Task: estimate the PW91+SOC result for delta-WN (P-6m2).
Answer: average DOS within approximately ±0.2 eV of the Fermi level 0.551 states/eV per atom and mean carrier speed at the Fermi energy 6.388 10⁵ m/s

Task: estimate the rSCAN result for fcc Al.
Answer: average DOS within approximately ±0.2 eV of the Fermi level 0.357 states/eV per atom and mean carrier speed at the Fermi energy 15.41 10⁵ m/s

Task: estimate the WC result for Pt3PdGeSi3 (Pm, No. 6) (at a pressure of 16 GPa).
Answer: average DOS within approximately ±0.2 eV of the Fermi level 0.228 states/eV per atom

Task: estimate the r²SCAN result for Ru4GeC3 (R3m).
Answer: average DOS within approximately ±0.2 eV of the Fermi level 0.589 states/eV per atom

Q: What does GGA-PBEsol give for NbWMo2 (Pm, No. 6) (+1.5% (001) biaxial strain)?
A: The average DOS within approximately ±0.2 eV of the Fermi level is 0.440 states/eV per atom.

Task: estimate the DFT-LDA result for delta-NbN.
Answer: average DOS within approximately ±0.2 eV of the Fermi level 0.456 states/eV per atom and mean carrier speed at the Fermi energy 8.705 10⁵ m/s

Task: estimate the revTPSS result for ZrRh (Pm-3m).
Answer: average DOS within approximately ±0.2 eV of the Fermi level 0.963 states/eV per atom and mean carrier speed at the Fermi energy 5.451 10⁵ m/s

Q: What does GGA-PBEsol give for Ti2VTa2C5 (R-3m, No. 166) (-0.75% (0001) biaxial strain) (remark: doubtful: the k-mesh, or the interpolation on it, may be too coarse)?
A: The average DOS within approximately ±0.2 eV of the Fermi level is 0.327 states/eV per atom.

Q: What does GGA-PBEsol give for IrCuAl2 (P6_3mc, No. 186) (uniaxial [1-100] strain of +2.4%, laterally clamped)?
A: The average DOS within approximately ±0.2 eV of the Fermi level is 0.423 states/eV per atom, the strain energy is 6.643 meV/atom and the axial stress under uniaxial loading (tensile positive) is 5.986 GPa.

Task: estimate the LDA (VWN) result for YRu2P2 (I4/mmm, No. 139) (under uniaxial strain of -2% in the [001] direction).
Answer: average DOS within approximately ±0.2 eV of the Fermi level 0.371 states/eV per atom

Q: What does r²SCAN give for Cd2PtZn (P4/mmm, No. 123)?
A: The average DOS within approximately ±0.2 eV of the Fermi level is 0.346 states/eV per atom and the mean carrier speed at the Fermi energy is 9.513 10⁵ m/s.

Task: estimate the vdW-DF-cx result for VMo4 (Fmmm, No. 69) (uniaxial [100] strain of -4.5%, laterally clamped).
Answer: average DOS within approximately ±0.2 eV of the Fermi level 0.575 states/eV per atom